Within rev-vdW-DF2, a (001)-oriented surface of rocksalt ThC (10.6 Å film) is found to have a density of states within about 0.2 eV of the Fermi energy of 0.373 states/eV per atom. Al6 Fe1 Si2 (P-62m) was studied in PBEsol+SOC, where its density of states within about 0.2 eV of the Fermi energy equals 0.320 states/eV per atom. Within PBEsol, a (010)-oriented surface of Al1 O4 W1 (P21/c) (9.0 Å film) is found to have a density of states within about 0.2 eV of the Fermi energy of 0.454 states/eV per atom. Within r2SCAN, a (10-10)-oriented surface of Ga1 Ge2 Hf3 Ir3 (P-62m) (22.5 Å film) is found to have a density of states within about 0.2 eV of the Fermi energy of 0.409 states/eV per atom. Within HISS, a (001)-oriented film of Ag1 Mg6 Pt5 (about 14 Å thick ({101} on the underlying tetragonal axes)) is found to have a density of states within about 0.2 eV of the Fermi energy of 0.222 states/eV per atom. Within HSE06, the (010) surface of InBi (Pmmn) (16.9 Å film) is found to have a density of states within about 0.2 eV of the Fermi energy of 0.398 states/eV per atom. Ti2Ta2Zn (Fmmm) was studied in SCAN+rVV10, where its density of states within about 0.2 eV of the Fermi energy equals 1.200 states/eV per atom. Within PBEsol, a (010)-oriented surface of Mo6 Nb1 W3 (P21/m) (4.4 Å film) is found to have a density of states within about 0.2 eV of the Fermi energy of 1.074 states/eV per atom. A (101)-oriented surface of In3 La5 (I4/mcm) (8.3 Å film) was studied in HSE06, where its density of states within about 0.2 eV of the Fermi energy equals 0.815 states/eV per atom. A (100)-oriented surface of Co1 Mn1 (Pmma) (7.8 Å film) was studied in LDA (VWN), where its density of states within about 0.2 eV of the Fermi energy equals 1.448 states/eV per atom. Within LDA, a (110)-oriented film of Ru1 Ta1 Zr1 (about 11 Å thick, with Rh for the outermost Ru) is found to have a density of states within about 0.2 eV of the Fermi energy of 0.871 states/eV per atom. A (11-20)-oriented surface of C3 Hf1 Nb1 V1 (P3m1) (6.2 Å film) was studied in HSE06, where its density of states within about 0.2 eV of the Fermi energy equals 0.311 states/eV per atom. Within r2SCAN, a (101)-oriented surface of Ge1 Ta2 (I4/mcm) (8.0 Å film) is found to have a density of states within about 0.2 eV of the Fermi energy of 0.693 states/eV per atom. Within BEEF-vdW, the (100) surface of Ag2CuSbSe4 (I-42m) (11.5 Å film) is found to have a density of states within about 0.2 eV of the Fermi energy of 0.501 states/eV per atom. Al2 Ir2 Ni1 Ru3 (P4/mmm) was studied in MS1, where its density of states within about 0.2 eV of the Fermi energy equals 0.666 states/eV per atom. Within PBEsol, a (100)-oriented surface of Ag3 Cu1 In1 (Pnma) (10.5 Å film) is found to have a density of states within about 0.2 eV of the Fermi energy of 0.318 states/eV per atom. Within HSE06, a (10-10)-oriented surface of Au2 Cu1 Ni3 Sn6 (P-3m1) (7.0 Å film) is found to have a density of states within about 0.2 eV of the Fermi energy of 0.452 states/eV per atom. Within r2SCAN+SOC, a (100)-oriented surface of Ge2 Mg1 Sr1 Zn1 (I-4m2) (6.6 Å film) (remark: doubtful) is found to have a density of states within about 0.2 eV of the Fermi energy of 0.436 states/eV per atom. Within r2SCAN, a (010)-oriented surface of C4 Hf1 Mo1 Nb2 (C2/m) (6.3 Å film) is found to have a density of states within about 0.2 eV of the Fermi energy of 0.397 states/eV per atom. Al3 Ni4 Zn1 (P4/mmm) was studied in SG4, where its density of states within about 0.2 eV of the Fermi energy equals 0.440 states/eV per atom. Within r2SCAN, a (110)-oriented surface of Fe1 Ge1 Mn2 (F-43m) (6.0 Å film) is found to have a density of states within about 0.2 eV of the Fermi energy of 0.502 states/eV per atom, a degree of spin polarisation around E_F of -29.80 % and a maximum spin magnetic moment on a single atom of 3.976 Bohr magnetons. A (11-20)-oriented surface of In2 S1 Sc2 (R-3m) (5.2 Å film) was studied in r2SCAN, where its density of states within about 0.2 eV of the Fermi energy equals 0.767 states/eV per atom. A (010)-oriented surface of Mo3 Ti1 (P21/m) (6.6 Å film) was studied in vdW-DF2, where its density of states within about 0.2 eV of the Fermi energy equals 1.105 states/eV per atom. A (010)-oriented film of In1 Pt2 Y1 (about 9 Å thick (on the ordered crystal's own axes)) was studied in HSE06, where its density of states within about 0.2 eV of the Fermi energy equals 0.344 states/eV per atom.